Relaxed structures from a DFT study of a regular Si-O bond near the interface of HfO2/SiO2 on Si(110)

They can include metastable forms and reference structures, such as a clean host or a free molecule. Learned potentials proposed many of the starting structures, and made any amorphous part.

A reaction's end (H6Hf34O131Si122), relaxed in r2SCAN:
293
Lattice="10.8885 0 0 0 11.549 0 -0.6497 0.8591 35.8661" pbc="T T T"
Si 2.356 5.84 0.162
Si 7.978 5.995 0.229
Si 6.656 7.963 0.245
Si 2.506 9.86 0.235
Si 6.716 3.953 0.319
Si 1.145 7.903 0.308
Si 7.851 10.022 0.33
Si 2.539 2.124 0.441
Si 6.448 0.363 0.516
Si 8.052 2.037 0.504
Si 1.056 3.928 0.516
Si 1.186 0.214 0.553
Si 3.872 5.951 2.075
Si 9.284 5.969 2.239
Si 5.25 7.897 2.172
Si 3.833 9.792 2.216
Si 5.305 4.06 2.25
Si 10.674 7.904 2.266
Si 9.276 9.839 2.26
Si 5.125 0.198 2.391
Si 10.712 0.159 2.444
Si 9.382 2.088 2.406
Si 3.877 2.173 2.356
Si 10.642 4.044 2.425
Si 2.532 5.976 4.106
Si 6.58 0.176 4.233
Si 7.925 2.109 4.244
Si 6.601 4.061 4.208
Si 7.951 5.984 4.18
Si 1.127 7.881 4.198
Si 6.558 7.881 4.151
Si 2.506 9.784 4.188
Si 7.934 9.797 4.2
Si 1.185 0.176 4.305
Si 2.483 2.148 4.251
Si 1.145 4.079 4.292
Si 5.216 0.188 6.139
Si 3.869 2.125 6.144
Si 5.221 4.052 6.116
Si 3.85 5.969 6.09
Si 9.289 5.978 6.119
Si 5.218 7.882 6.09
Si 10.67 7.884 6.135
Si 3.87 9.803 6.117
Si 9.289 9.802 6.14
Si 10.653 0.183 6.164
Si 9.299 2.12 6.169
Si 10.655 4.058 6.204
Si 6.562 4.041 8.048
Si 7.914 5.974 8.026
Si 1.154 7.895 8.046
Si 6.535 7.883 8.032
Si 1.151 11.732 8.044
Si 6.556 0.193 8.066
Si 2.5 2.119 8.062
Si 7.928 2.119 8.096
Si 1.139 4.039 8.126
Si 2.503 5.958 8.059
Si 2.51 9.812 8.052
Si 7.906 9.802 8.066
Si 9.348 5.986 9.881
Si 10.636 11.72 9.905
Si 3.805 2.122 10.02
Si 9.329 2.111 10.008
Si 5.207 4.026 9.979
Si 3.823 5.93 10.035
Si 5.164 7.88 9.958
Si 10.679 7.909 9.954
Si 3.817 9.816 10.025
Si 9.282 9.809 9.983
Si 5.18 11.736 9.979
Si 10.653 4.06 10.055
Si 6.758 4.033 11.757
Si 8.014 5.989 11.761
Si 6.634 7.864 11.775
Si 1.042 11.722 11.823
Si 7.974 2.057 11.935
Si 2.281 2.175 11.864
Si 1.149 7.851 11.873
Si 7.959 9.81 11.947
Si 6.571 11.743 11.859
Si 2.466 5.932 12.011
Si 2.436 9.82 11.976
Si 0.927 4.069 12.127
Si 5.322 4.125 13.512
Si 5.059 0.412 13.619
Si 3.807 2.356 13.564
Si 5.352 7.991 13.694
Si 4.027 9.878 13.729
Si 10.512 11.713 13.682
Si 4.005 6.014 13.824
Si 9.154 5.992 13.79
Si -0.166 7.743 13.783
Si 9.39 9.643 13.88
Si 9.014 1.919 14.076
Si 10.298 3.986 14.129
H 1.099 1.561 14.819
O 0.894 0.612 14.877
H 5.742 0.715 14.877
H 8.154 6.208 14.873
O 6.301 8.318 14.991
O 3.271 2.789 15.118
O 5.616 3.951 15.173
O 0.755 7.689 15.168
O 3.489 5.472 15.329
O 8.676 9.338 15.327
O 3.741 9.559 15.32
O 8.087 1.486 15.381
O 0.123 4.167 15.617
Si 4.115 4.037 15.868
Si 7.189 9.235 15.99
O 0.583 10.162 16.015
O 6.724 10.792 16.085
Si 0.867 8.639 16.471
Si 1.187 11.616 16.55
Si 7.5 0.575 16.64
H 2.318 2.169 16.6
O 1.437 1.816 16.81
Si 3.383 9.797 16.861
O 2.731 11.275 16.896
Si -0.196 4.363 17.195
O 2.318 8.61 17.191
O 4.035 3.823 17.436
O 9.372 5.297 17.397
O 7.13 8.533 17.416
O 6.456 1.432 17.551
O -0.196 8.244 17.593
O 8.693 11.632 17.588
O 10.433 2.957 17.948
O 1.03 5.128 17.923
O 0.304 11.789 17.949
O 4.508 9.768 18.006
Si 0.62 1.841 18.475
Si 8.643 5.82 18.729
O 7.063 6.002 18.702
Si 6.57 1.856 19.129
O 2.049 2.295 19.162
O 9.036 7.387 19.172
Si 10.532 8.082 19.182
O 7.261 3.288 19.271
Hf 6.938 8.126 19.315
Hf 3.728 3.711 19.417
Hf 9.426 11.286 19.399
Si 1.267 5.513 19.504
Si 4.326 9.389 19.59
O 2.849 5.519 19.733
O 4.731 7.79 19.654
O 5.08 2.033 19.839
O 0.667 7.001 19.793
O 8.068 9.744 19.8
O 7.452 0.743 19.947
O -0.09 1.355 19.968
O -0.285 9.489 19.981
O 9.026 5.038 20.103
O 2.97 9.928 20.218
O 5.666 9.886 20.381
O 0.597 4.401 20.458
O 5.061 4.844 20.55
Hf 7.037 4.622 20.727
O 6.768 6.805 21.046
Hf 1.687 1.559 21.183
O 3.123 3.017 21.237
Hf 4.565 6.688 21.464
Hf 7.125 10.832 21.47
O 9.184 11.333 21.496
O 3.255 0.528 21.939
Hf 10.147 4.694 21.922
Hf 4.692 2.095 22.05
O 6.477 3.081 22.046
O 3.139 7.998 22.04
O 0.822 11.243 22.049
O 9.628 7.466 22.069
Hf 10.078 9.459 22.186
Hf 2.552 10.041 22.2
O 8.128 5.073 22.548
O 7.864 9.244 22.513
O 5.763 11.912 22.545
O 9.507 2.915 22.705
O 3.439 5.606 22.821
Hf 7.821 7.177 22.82
O 1.061 2.25 22.914
O 0.573 5.586 22.988
O 1.002 8.808 22.97
O 5.675 7.414 23.14
Hf 10.194 0.904 23.225
Hf 1.837 7.005 23.47
Hf 7.656 2.944 23.731
O 3.809 2.916 23.785
O 3.871 10.015 23.781
O 8.297 1.005 23.881
O 9.815 10.491 23.866
O 6.024 4.713 24.444
Hf 4.053 4.843 24.548
Hf 5.079 11.646 24.557
O 6.084 1.886 24.721
Hf 4.951 8.485 24.66
O 6.378 10.097 24.659
Hf 1.985 2.287 24.784
O 8.381 6.817 24.776
O 3.376 7.155 24.867
O 0.258 1.102 25.023
O 3.233 0.741 25.273
O 2.114 4.28 25.303
O 0.718 6.81 25.384
Hf 8.365 10.522 25.411
O 7.999 3.526 25.645
Hf 7.201 5.461 26.006
O 5.905 7.083 26.034
O 9.887 9.283 26.04
Hf 9.852 7.387 26.141
O 8.902 12.023 26.496
O 4.579 9.255 26.64
O 5.416 11.812 26.632
Hf 6.479 2.342 26.698
O 3.92 5.428 26.668
Hf 1.779 5.675 26.823
O 1.657 2.016 26.898
Hf -0.057 12.037 27.043
O 7.469 9.723 27.057
O 4.432 2.554 27.16
O 8.632 6.142 27.329
Hf 3.326 0.762 27.401
O 6.252 4.29 27.364
O 1.781 10.825 27.393
Hf 4.498 7.347 27.488
O 0.178 4.644 27.58
O 2.488 7.554 27.636
Hf 5.854 10.185 27.931
O -0.076 7.393 28.003
Hf 1.148 9.039 28.27
Hf 4.44 4.168 28.4
O -0.384 1.726 28.484
O 6.827 1.778 28.532
O 2.497 4.532 28.483
O -0.485 10.429 28.488
Hf 1.077 3.019 28.701
Hf 9.803 5.657 28.971
O 4.928 6.047 29.045
O 5.432 8.495 28.969
O 4.374 11.424 29.004
O 2.668 1.793 29.265
O 7.999 11.325 29.532
O 8.272 4.628 29.736
Si 9.443 10.616 29.785
Si 7.315 1.198 29.941
O 0.214 4.309 30.14
O 1.728 8.972 30.097
O 4.694 3.275 30.3
O 9.024 9.162 30.256
Hf 4.126 1.114 30.583
O 8.375 2.186 30.634
O 9.777 6.765 30.624
Hf 5.364 7.189 30.656
O 6.06 0.92 30.914
O 10.313 11.427 30.876
Si 8.18 3.739 31.073
O 7.228 7.426 31.124
Si 8.771 7.881 31.183
O 3.987 8.373 31.378
Si 2.393 8.462 31.498
O 0.399 2.268 31.64
Si 0.051 3.86 31.705
Si 5.188 4.02 31.701
O 4.808 5.563 31.724
O 6.787 3.879 31.877
O 1.788 7.009 31.894
Si -0.275 0.854 32.109
O 9.393 4.078 32.12
O 3.268 11.749 32.108
O 1.096 4.624 32.676
O 9.046 8.373 32.706
O 2 9.465 32.696
O 4.41 3.063 32.794
O 9.238 1.091 32.925
Si 2.252 11.002 33.121
O 0.81 11.724 33.083
Si 1.272 6.171 33.163
O -0.195 6.612 33.662
Si 9.569 7.687 34.047
Si 4.312 3.035 34.418
Si 8.918 1.138 34.494
O 2.252 6.392 34.465
O 2.715 10.956 34.694
O 8.375 6.912 34.825
O 8.094 2.478 34.911
O 2.767 3.047 34.9
O 5.066 4.389 34.928
H 5.093 8.805 34.928
O 8.136 11.316 34.899
O 4.988 1.67 34.993
O 10.226 8.832 34.989
O -0.554 1.248 35.226
H -0.549 4.615 35.252

A reaction's end (H6Hf34O131Si122), relaxed in r2SCAN:
293
Lattice="10.8885 0 0 0 11.549 0 -0.6497 0.8591 35.8661" pbc="T T T"
Si 2.38 5.856 0.164
Si 7.999 6.008 0.245
Si 6.685 7.981 0.247
Si 2.525 9.872 0.244
Si 6.738 3.967 0.324
Si 1.164 7.915 0.309
Si 7.882 10.039 0.337
Si 6.477 0.379 0.522
Si 2.565 2.14 0.452
Si 8.078 2.055 0.508
Si 1.083 3.945 0.523
Si 1.21 0.232 0.556
Si 3.902 5.972 2.075
Si 9.312 5.988 2.248
Si 5.28 7.918 2.172
Si 3.862 9.812 2.22
Si 5.333 4.079 2.255
Si 10.702 7.923 2.271
Si 9.307 9.859 2.266
Si 5.157 0.216 2.398
Si 10.741 0.179 2.449
Si 9.411 2.107 2.409
Si 3.909 2.191 2.36
Si 10.67 4.064 2.43
Si 2.566 5.999 4.109
Si 6.615 0.197 4.24
Si 6.636 4.085 4.21
Si 7.984 6.008 4.188
Si 1.163 7.904 4.201
Si 6.591 7.905 4.15
Si 2.541 9.808 4.195
Si 7.969 9.82 4.207
Si 1.218 0.199 4.309
Si 7.96 2.131 4.251
Si 2.517 2.171 4.252
Si 1.18 4.101 4.293
Si 5.256 0.214 6.149
Si 3.91 2.151 6.14
Si 5.261 4.079 6.12
Si 3.888 5.996 6.092
Si 9.33 6.005 6.122
Si 5.254 7.91 6.087
Si 10.71 7.911 6.141
Si 3.908 9.832 6.125
Si 9.329 9.828 6.145
Si 10.693 0.209 6.173
Si 9.337 2.145 6.175
Si 10.693 4.084 6.207
Si 7.958 6.008 8.028
Si 6.579 7.915 8.022
Si 1.192 0.214 8.054
Si 6.6 0.221 8.077
Si 2.545 2.146 8.053
Si 7.973 2.147 8.107
Si 1.183 4.067 8.125
Si 6.609 4.072 8.05
Si 2.545 5.988 8.063
Si 1.199 7.928 8.051
Si 2.554 9.845 8.065
Si 7.953 9.833 8.074
Si 9.402 6.026 9.877
Si 5.211 7.915 9.942
Si 10.69 11.754 9.926
Si 9.374 2.139 10.022
Si 3.857 2.153 10.002
Si 5.256 4.058 9.979
Si 3.874 5.962 10.035
Si -0.159 7.95 9.961
Si 9.33 9.849 9.992
Si 3.863 9.85 10.043
Si 5.231 11.766 9.996
Si 10.696 4.093 10.05
Si 6.823 4.076 11.746
Si 6.702 7.912 11.735
Si 2.322 2.202 11.824
Si 8.074 6.029 11.757
Si 1.202 7.887 11.881
Si 1.081 11.756 11.858
Si 6.624 11.777 11.884
Si 8.023 2.094 11.956
Si 2.51 5.964 12.006
Si 8.032 9.848 11.973
Si 2.485 9.861 12.003
Si 0.978 4.095 12.112
Si 3.87 2.446 13.478
Si 5.396 4.199 13.502
Si 5.096 0.483 13.64
Si 5.407 8.048 13.632
Si 9.221 6.007 13.783
Si 4.064 6.088 13.806
Si -0.108 7.761 13.793
Si 4.088 9.933 13.759
Si -0.247 11.782 13.788
Si 9.494 9.702 13.902
Si 9.073 1.931 14.09
Si 10.366 3.993 14.109
O 0.896 0.643 14.92
H 5.753 0.822 14.908
H 8.223 6.217 14.87
O 6.401 8.318 14.908
O 3.294 2.983 14.993
O 5.665 4.011 15.176
O 0.829 7.628 15.172
O 8.752 9.373 15.344
O 8.127 1.502 15.405
O 3.588 5.609 15.354
O 3.886 9.575 15.364
O 0.242 4.215 15.583
H 2.241 2.356 15.811
Si 4.164 4.146 15.847
Si 7.247 9.234 15.93
O 0.647 10.074 16.052
O 6.75 10.782 16.053
Si 1.236 11.592 16.4
Si 0.964 8.566 16.481
Si 7.498 0.576 16.615
O 1.896 1.916 16.653
Si 3.448 9.786 16.888
O 2.747 11.235 16.912
Si -0.112 4.375 17.145
H 2.69 1.858 17.202
O 2.43 8.546 17.182
O 7.141 8.488 17.342
O 4.024 3.848 17.413
O 9.427 5.259 17.373
O 6.424 1.402 17.535
O -0.093 8.138 17.609
O 8.646 11.623 17.633
O 0.348 11.925 17.746
O 10.481 2.938 17.824
O 1.072 5.124 17.96
O 4.539 9.822 18.085
Si 0.452 1.793 18.547
O 7.076 5.887 18.632
Si 8.665 5.733 18.698
Si 6.508 1.797 19.119
O 1.928 2.205 19.129
O 9.012 7.32 19.114
Hf 6.889 7.952 19.188
Si 10.5 8.03 19.171
O 7.287 3.179 19.308
Hf 3.677 3.725 19.398
Si 1.249 5.512 19.549
Hf 9.206 11.187 19.46
O 4.799 7.877 19.7
Si 4.248 9.452 19.655
O 5.01 2.045 19.79
O 2.832 5.553 19.799
O 7.78 9.641 19.843
O -0.257 1.258 19.947
O 0.61 6.975 19.87
O 7.304 0.639 19.974
O 10.42 9.45 19.952
O 9.012 4.976 20.091
O 2.765 9.799 20.147
O 0.578 4.354 20.45
O 5.042 4.801 20.486
Hf 7.021 4.551 20.722
O 5.281 10.122 20.698
O 6.743 6.712 21.016
Hf 1.621 1.498 21.163
O 3.037 2.987 21.181
Hf 4.536 6.652 21.454
O 9.059 11.262 21.524
Hf 6.96 10.761 21.567
Hf 10.121 4.634 21.924
O 3.201 12.039 21.858
Hf 4.619 2.089 22.019
O 3.122 7.964 22.035
O 0.757 11.21 22.021
O 6.409 3.066 22.058
O 9.579 7.433 22.066
Hf 10.01 9.422 22.206
Hf 2.514 10.001 22.155
O 8.107 5.015 22.535
O 7.809 9.19 22.564
O 5.705 11.986 22.627
O 9.456 2.859 22.697
O 3.424 5.567 22.804
Hf 7.775 7.12 22.807
O 1.02 2.212 22.894
O 0.967 8.774 22.935
O 0.546 5.544 22.974
O 5.64 7.393 23.113
Hf 10.147 0.867 23.239
Hf 1.804 6.976 23.455
Hf 7.601 2.909 23.749
O 3.772 2.886 23.757
O 3.82 10.009 23.767
O 8.256 0.968 23.915
O 9.791 10.464 23.881
O 5.997 4.689 24.442
Hf 4.028 4.826 24.546
Hf 4.908 8.482 24.635
O 6.326 10.106 24.641
Hf 5.014 11.657 24.582
O 6.06 1.88 24.781
Hf 1.934 2.28 24.781
O 8.361 6.756 24.758
O 3.352 7.123 24.839
O 0.213 1.103 25.023
O 3.171 0.747 25.277
O 2.09 4.27 25.291
O 0.699 6.8 25.36
Hf 8.313 10.526 25.417
O 7.978 3.518 25.645
Hf 7.174 5.449 26.008
O 5.882 7.076 26.01
O 9.797 9.244 26.032
Hf 9.823 7.355 26.126
O 8.88 12.018 26.508
O 4.542 9.238 26.615
O 5.336 11.805 26.648
Hf 6.461 2.342 26.732
O 3.899 5.416 26.659
Hf 1.755 5.672 26.818
O 1.616 2.025 26.9
O 7.41 9.765 27.065
Hf -0.089 12.044 27.059
O 4.41 2.557 27.173
O 8.601 6.14 27.329
Hf 3.286 0.774 27.419
O 6.236 4.283 27.384
O 1.757 10.825 27.392
Hf 4.478 7.334 27.473
O 0.153 4.643 27.573
O 2.468 7.548 27.616
Hf 5.784 10.187 27.93
O -0.09 7.384 27.985
Hf 1.132 9.033 28.267
Hf 4.411 4.169 28.413
O -0.413 1.732 28.498
O 6.803 1.724 28.547
O 2.47 4.541 28.482
O -0.499 10.432 28.483
Hf 1.05 3.026 28.711
Hf 9.782 5.659 28.974
O 4.909 6.046 29.038
O 5.388 8.49 28.956
O 4.331 11.425 29.02
O 2.649 1.811 29.268
O 8.007 11.312 29.584
O 8.26 4.619 29.732
Si 9.457 10.618 29.804
Si 7.305 1.178 29.966
O 0.2 4.326 30.138
O 1.726 8.966 30.086
O 4.687 3.28 30.306
O 9.076 9.154 30.268
Hf 4.114 1.125 30.596
O 8.355 2.185 30.642
O 9.758 6.752 30.631
Hf 5.351 7.194 30.651
O 6.042 0.909 30.933
O -0.545 11.435 30.877
Si 8.172 3.739 31.077
O 7.217 7.457 31.096
Si 8.768 7.883 31.191
O 3.984 8.386 31.376
Si 2.39 8.469 31.495
O 0.405 2.281 31.622
Si 0.049 3.873 31.705
Si 5.183 4.028 31.709
O 4.802 5.571 31.719
O 6.783 3.893 31.881
O 1.792 7.014 31.888
Si -0.259 0.868 32.112
O 9.39 4.079 32.118
O 3.271 11.752 32.112
O 1.099 4.632 32.67
O 9.029 8.366 32.716
O 1.988 9.477 32.684
O 4.413 3.071 32.799
O 9.255 1.107 32.925
Si 2.256 11.007 33.129
O 0.825 11.748 33.09
Si 1.28 6.18 33.164
O -0.189 6.62 33.65
Si 9.579 7.693 34.056
Si 4.332 3.047 34.429
Si 8.943 1.157 34.499
O 2.263 6.405 34.458
O 2.729 10.953 34.693
O 8.398 6.913 34.841
O 8.117 2.497 34.91
O 2.786 3.063 34.905
O 5.092 4.402 34.926
H 5.128 8.824 34.925
O 8.167 11.334 34.903
O 5.011 1.683 34.998
O 10.249 8.841 34.982
O -0.525 1.274 35.222
H -0.517 4.63 35.254

A reaction's end (H6Hf34O131Si122), relaxed in r2SCAN:
293
Lattice="10.8885 0 0 0 11.549 0 -0.6497 0.8591 35.8661" pbc="T T T"
Si 2.382 5.874 0.165
Si 2.527 9.888 0.247
Si 6.74 3.985 0.327
Si 7.999 6.026 0.257
Si 1.163 7.933 0.31
Si 6.688 8.002 0.254
Si 7.886 10.06 0.34
Si 6.481 0.4 0.525
Si 8.085 2.074 0.502
Si 2.567 2.162 0.457
Si 1.083 3.966 0.53
Si 1.214 0.253 0.551
Si 3.905 5.996 2.077
Si 5.282 7.943 2.18
Si 3.865 9.837 2.225
Si 5.336 4.103 2.258
Si 9.311 6.014 2.259
Si 10.702 7.948 2.273
Si 9.307 9.885 2.271
Si 5.161 0.241 2.403
Si 10.744 0.204 2.444
Si 9.412 2.132 2.409
Si 3.912 2.215 2.363
Si 10.67 4.09 2.437
Si 2.568 6.028 4.112
Si 6.615 0.227 4.249
Si 6.637 4.113 4.216
Si 7.983 6.038 4.199
Si 1.165 7.934 4.203
Si 6.59 7.935 4.161
Si 2.543 9.838 4.202
Si 7.969 9.848 4.213
Si 1.22 0.228 4.305
Si 2.518 2.2 4.254
Si 7.962 2.16 4.254
Si 1.181 4.131 4.299
Si 3.907 2.186 6.144
Si 5.261 4.112 6.126
Si 3.888 6.029 6.096
Si 9.332 6.04 6.131
Si 5.253 7.944 6.101
Si 10.716 7.945 6.146
Si 3.906 9.865 6.138
Si 9.331 9.86 6.149
Si 5.254 0.249 6.158
Si 10.694 0.241 6.167
Si 9.339 2.178 6.18
Si 10.695 4.119 6.213
Si 1.19 0.249 8.046
Si 7.96 6.048 8.037
Si 6.579 7.953 8.037
Si 6.602 0.258 8.084
Si 2.538 2.185 8.055
Si 7.974 2.184 8.113
Si 1.178 4.111 8.136
Si 6.613 4.109 8.054
Si 2.55 6.024 8.071
Si 1.201 7.965 8.06
Si 2.555 9.884 8.082
Si 7.952 9.869 8.077
Si 10.682 0.244 9.909
Si 9.382 6.081 9.902
Si 5.241 0.258 10.007
Si 3.861 2.19 9.996
Si 9.375 2.184 10.029
Si 5.267 4.085 9.987
Si 3.888 5.997 10.039
Si -0.161 7.997 9.969
Si 5.213 7.96 9.964
Si 9.321 9.889 9.998
Si 10.683 4.145 10.062
Si 3.868 9.892 10.066
Si 2.323 2.239 11.806
Si 6.832 4.093 11.763
Si 8.023 6.077 11.77
Si 6.656 7.985 11.8
Si 1.085 11.792 11.822
Si 6.639 0.285 11.898
Si 1.208 7.936 11.885
Si 8.075 2.123 11.998
Si 2.508 6.011 11.992
Si 2.497 9.916 12.034
Si 8.035 9.895 11.992
Si 0.988 4.136 12.109
Si 3.858 2.532 13.461
Si 5.386 4.282 13.499
Si 5.121 0.583 13.654
Si 5.338 8.155 13.711
Si 9.195 5.997 13.769
Si 4.042 6.168 13.799
Si -0.141 7.739 13.766
Si -0.132 11.768 13.809
Si 9.525 9.72 13.901
Si 4.045 10.077 13.867
Si 9.179 1.924 14.132
Si 10.403 4.016 14.119
O 1.168 0.5 14.789
H 5.799 0.92 14.913
H 8.221 6.223 14.877
O 3.242 3.074 14.977
O 6.331 8.349 15.005
O 5.635 4.083 15.173
O 0.746 7.495 15.16
O 3.555 5.683 15.339
O 8.761 9.362 15.328
O 8.204 1.516 15.435
O 3.758 10 15.501
O 0.279 4.254 15.59
H 2.901 1.988 15.766
Si 4.128 4.227 15.829
O 0.786 9.97 15.916
Si 7.272 9.253 15.954
O 6.796 10.807 16.055
O 2.835 1.124 16.32
Si 1.447 11.472 16.328
Si 1.027 8.461 16.42
Si 7.561 0.584 16.623
O 2.549 8.255 16.987
Si 3.389 9.652 17.033
H 3.346 1.164 17.135
Si -0.085 4.452 17.142
O 0.367 0.726 17.23
O 9.443 5.322 17.349
O 4.014 3.907 17.389
O 7.215 8.521 17.376
O 6.465 1.393 17.536
O 0 8.194 17.632
O 2.39 10.797 17.552
O 8.689 11.607 17.662
O 10.502 3.057 17.885
O 1.097 5.212 17.953
O 4.588 9.67 18.131
Si 0.462 1.797 18.402
O 7.093 5.871 18.624
Si 8.685 5.737 18.693
O 1.946 2.196 18.97
Si 6.514 1.768 19.123
O 9.04 7.32 19.102
Hf 6.888 7.911 19.187
Si 10.528 8.034 19.172
O 7.331 3.124 19.337
Hf 3.655 3.711 19.351
Hf 9.123 11.123 19.503
Si 1.269 5.535 19.556
O -0.181 1.074 19.747
O 5 2.037 19.74
O 4.82 7.799 19.748
Si 4.264 9.366 19.715
O 2.852 5.548 19.818
O 0.632 6.993 19.902
O 7.739 9.586 19.921
O 7.246 0.578 19.993
O 10.394 9.44 19.97
O 9.02 4.967 20.081
O 2.766 9.677 20.164
O 0.59 4.36 20.43
O 5.046 4.743 20.488
Hf 7.031 4.514 20.723
O 5.259 10.055 20.78
O 6.762 6.664 21.026
Hf 1.616 1.425 21.061
O 2.994 2.934 21.112
Hf 4.547 6.589 21.476
O 9.04 11.255 21.547
Hf 6.937 10.721 21.643
O 3.192 11.992 21.763
Hf 10.13 4.608 21.908
Hf 4.595 2.075 21.969
O 0.745 11.16 21.987
O 6.401 3.029 22.054
O 9.586 7.399 22.073
O 3.145 7.916 22.077
Hf 2.51 9.956 22.15
Hf 10.019 9.391 22.219
O 8.114 4.969 22.533
O 7.837 9.162 22.626
O 5.662 11.987 22.621
O 9.462 2.824 22.668
O 1.032 2.134 22.817
O 3.42 5.514 22.814
Hf 7.787 7.078 22.815
O 0.97 8.732 22.936
O 0.549 5.498 22.981
O 5.656 7.354 23.122
Hf 10.155 0.84 23.214
Hf 1.805 6.933 23.464
O 3.77 2.844 23.716
Hf 7.6 2.877 23.74
O 3.799 9.995 23.766
O 8.244 0.929 23.879
O 9.829 10.454 23.888
O 6.002 4.647 24.442
Hf 4.036 4.781 24.548
Hf 4.895 8.462 24.617
O 6.303 10.105 24.6
Hf 4.98 11.656 24.572
Hf 1.912 2.262 24.738
O 6.069 1.848 24.79
O 8.374 6.68 24.756
O 3.357 7.084 24.847
O 0.194 1.122 25.002
O 3.135 0.739 25.254
O 2.094 4.242 25.273
O 0.704 6.777 25.361
Hf 8.296 10.514 25.383
O 7.981 3.484 25.64
Hf 7.175 5.415 26.012
O 5.891 7.052 25.998
O 9.727 9.189 26
Hf 9.817 7.311 26.127
O 8.88 12.003 26.476
O 4.533 9.208 26.588
O 5.278 11.78 26.631
Hf 6.467 2.313 26.733
O 3.91 5.381 26.652
Hf 1.767 5.649 26.807
O 1.604 2.021 26.882
O 7.38 9.803 27.046
Hf -0.1 12.046 27.044
O 4.413 2.542 27.167
O 8.592 6.116 27.338
Hf 3.264 0.77 27.406
O 6.252 4.243 27.399
O 1.75 10.812 27.37
Hf 4.479 7.31 27.453
O 0.154 4.646 27.567
O 2.464 7.522 27.61
Hf 5.749 10.181 27.914
O -0.108 7.39 27.992
Hf 1.133 9.02 28.263
Hf 4.413 4.148 28.413
O 6.801 1.622 28.525
O -0.427 1.732 28.482
O 2.472 4.527 28.476
O -0.495 10.434 28.463
Hf 1.044 3.019 28.699
O 5.37 8.476 28.933
Hf 9.782 5.65 28.983
O 4.92 6.029 29.021
O 4.304 11.41 29.011
O 2.641 1.806 29.256
O 8.023 11.266 29.634
O 8.26 4.6 29.727
Si 9.492 10.608 29.81
Si 7.303 1.133 29.968
O 0.202 4.314 30.133
O 1.737 8.963 30.079
O 4.691 3.263 30.306
O 9.181 9.129 30.276
Hf 4.107 1.112 30.586
O 8.342 2.165 30.623
Hf 5.36 7.191 30.63
O 9.755 6.716 30.655
O 6.032 0.881 30.926
O -0.506 11.444 30.865
O 7.227 7.492 31.049
Si 8.172 3.716 31.07
Si 8.785 7.877 31.192
O 3.993 8.375 31.365
Si 2.399 8.466 31.49
O 0.423 2.279 31.629
Si 0.053 3.867 31.704
Si 5.189 4.02 31.706
O 4.822 5.566 31.7
O 6.787 3.872 31.879
O 1.794 7.014 31.884
Si -0.244 0.866 32.114
O 9.39 4.053 32.11
O 3.269 11.754 32.11
O 1.094 4.639 32.669
O 9.008 8.358 32.723
O 2.003 9.475 32.679
O 4.411 3.084 32.805
O 9.263 1.104 32.918
Si 2.263 11.004 33.133
O 0.829 11.739 33.099
Si 1.277 6.186 33.163
O -0.191 6.63 33.647
Si 9.578 7.7 34.062
Si 4.332 3.067 34.434
Si 8.95 1.171 34.494
O 2.26 6.416 34.457
O 2.737 10.953 34.695
O 8.122 2.51 34.903
O 2.786 3.088 34.909
O 5.094 4.423 34.927
O 8.406 6.92 34.859
H 5.131 8.843 34.933
O 8.176 11.349 34.907
O 5.009 1.702 35.004
O 10.254 8.855 34.976
O -0.515 1.298 35.211
H -0.515 4.649 35.261
